compound & case & method & remark & adsorbed-product state energy with respect to the isolated reactants [eV] \\
\hline
bare Ru(10-10) & reaction SiMe3(NMe2) → SiMe3* + NMe2* (SiMe3(NMe2) = (dimethylamino)trimethylsilane), 0.92 nm² cell & RPBE//r2SCAN+rVV10 & not checked against measurements; its electronic state is in doubt; r2SCAN+rVV10's magnetism here may be an artefact & 0.23 \\